Task: estimate the HSE06 result for a-Al₂O₃/a-SiO₂ interface with a nearby oxygen vacancy (0.6 Å into the amorphous Al2O3 from interface 1, at a site bonded to 1 Al + 1 Si) (remark: one site in one model; a metastable level; a lower structure may be missing; this method missed its lab check; includes rebonding).
Answer: optical (vertical) transition level ε_opt(+1→+2) with respect to the valence band maximum of amorphous Al₂O₃ 0.35 eV, relaxation energy after the vertical transition from charge +1 to +2 2.93 eV and mass-weighted distortion ΔQ (+2/+1) 9.6 amu^½ Å